Calculated properties

Formula & Space group & Case & Theory & Remark & Result \\
\hline
cleavage of the Ge–H bond in the GeH(SiH3)(OH)–H cluster model of SiGe by OH⁻ in aqueous solution & - & associative pathway, 3 additional explicit waters, etchant concentration 1 mol/L & PBE0-D3(BJ)/SMD//B3LYP-D4 & this method missed its lab check; the change with temperature is unreliable; rough, as its top isn't a saddle; ωB97M-V's barriers for Ge and SiGe are far above those from measured etch rates & log₁₀(k_TST/s⁻¹) per bond (80 °C, [etchant] = 1 M) -2.8 \\
OH-functionalized 4H-SiC(0001) with one group per top-layer Si atom & - & band of the O-H stretch of hydrogen-bonded OH bonded to Si (9 modes per cell) at the reacting site before the step O-H* + MoO2Cl2 → O-MoO2Cl* + HCl, cell area 1.0 nm² & DFT (PBEsol) & not checked against measurements; an idealized termination & IIR per cell (E ⊥ surface) 83 km/mol \\
amorphous 1:4:1 indium-gallium-zinc oxide & - & O atom (bonded to 1 In, 1 Ga and 2 Zn at 1.88 to 2.29 Å), defect-free, melt-quenched sample 3 & r2SCAN with semicore states & such values missed their lab check; a learned potential made the glass & ¹⁷O QCC (C_Q) 2.62 MHz \\
amorphous 3:2:1 indium-gallium-zinc oxide & - & Ga atom (neighbours O at 1.82, 1.82, 1.85 and 1.87 Å; nearest metal Ga at 3.15 Å), defect-free, melt-quenched sample 6 & HSE06 ΔSCF on r2SCAN geometries & not checked against measurements; a learned potential made the glass & ΔEB(Ga 2p) with respect to the pristine-film Ga average -0.22 eV \\
C & Fd-3m & Ge on C's site next to Mg on C's site, charge -1, spin 1/2, about Cs symmetry, nucleus: C with 4 C at 1.52 to 1.55 Å, 4.27 Å from the atom with the most spin & DD-PBE0 on HSE06 geometries & - & A_iso(¹³C) 20.4 MHz; dipolar part of the ¹³C hyperfine interaction, (A∥ − A_iso)/2 1.19 MHz; net spin within the atom's Voronoi cell 0.013 electrons \\
isolated slab with 3 metal-atom layers built from bulk ferroelectric Pca21 HfO2 in the (001) orientation & - & polar direction c, 26 Å² surface cell with 1 F⁻ attached to the positive face and 1 O exchanged for F on the negative face & HSE06 on r2SCAN+rVV10 geometries & not checked against measurements; the bare film is only metastable & energy change ΔE on adding charges to the faces of the bare film by uptake of HF and loss of H2O (per pair, negative when favoured) -3.958 eV; ΔIP vs. bare film (bulk VBM reference, mean of both surfaces) -0.08 eV \\
HfZrO4 (hafnium zirconium oxide) & Pc, monoclinic & La_Zr–v_O pair, polar orthorhombic phase, Hf and Zr in alternate (001) planes, charge 0, spin 1/2, on the O site with 1 Hf and 2 Zr at a mean 2.11 Å, about C1 symmetry, nucleus: Hf with 6 O at 2.04 to 2.20 Å, with the most spin & hybrid DFT (HSE06) & the isotropic part lacks core polarization & A_iso(¹⁷⁷Hf) 149 MHz; axial part (A∥ − A_iso)/2 of the ¹⁷⁷Hf hyperfine tensor 11.5 MHz \\
Si2N2O & Cmc2_1, orthorhombic & vanadium at the silicon position, charge 0, spin 1/2, about C1 symmetry, nucleus: N with 2 Si at 1.71 to 1.72 Å and 1 V at 1.84 Å, 1.84 Å from the atom with the most spin & r2SCAN on HSE06 geometries & the sign means little, as η is near 1 & ¹⁴N nuclear quadrupole coupling constant 0.61 MHz \\
hydroxylated α-Al2O3(0001), with 15.3 bridging OH per nm² & - & C atom (in a molecule with no bond to the surface; bonded to 2 H and 2 C; one of 2 alike) of intact adsorbed butanal, coverage 0.73 per nm² & HSE06 ΔSCF on r2SCAN+rVV10 geometries & - & C 1s core-level binding energy (CLBE, from the surface's pre-adsorption vacuum level, aligned to one measured peak) 289.95 eV \\
interstitial O near the interfaces of the Si(001)/SiO2/HfO2 stack & - & 0.1 Å into the amorphous SiO2 from interface 2, the first interface of SiO2 with HfO2, bonded to 1 Hf + 1 O + 1 Si at charge 0, bonded to 1 Hf + 1 Si at charge -2 & HISS & one site in one model; one charge is only metastable; the defect moves or rebonds away from this site; its depth differs with its charge; the same calculation in HSE06 missed its lab check & 0/-2 trap level above the silicon valence band edge -1.31 eV; -1/-2 trap level above the silicon valence band edge -2.30 eV \\
hydroxylated (-111) surface of monoclinic ZrO2 with 4.5 bridging OH groups per nm² & - & C atom (bonded to 2 C and S) of intact adsorbed PhSH, at a coverage of 0.75/nm² & r2SCAN ΔSCF on r2SCAN+rVV10 geometries & not checked against measurements; at best metastable, as a reacted form is lower & core-level C 1s binding-energy shift (relative to C bonded to 2 C and S in gaseous PhSH) -0.64 eV; initial-state part of the C 1s shift (relative to C bonded to 2 C and S in gaseous PhSH) 0.49 eV; final-state (screening) part of the C 1s shift (relative to C bonded to 2 C and S in gaseous PhSH) -1.13 eV \\
SrF2 (111) & - & reaction Sr* + 2 F* + iPrOH(g) → Sr vacancy + SrF(OiPr)(g) + HF(g) at a top Sr atom (originally bonded to 7 F), 1.29 nm² surface cell & HSE06-D3(BJ)//r2SCAN+rVV10 & r2SCAN+rVV10 missed its lab check on which materials etch & total reaction energy per atom removed 7.31 eV \\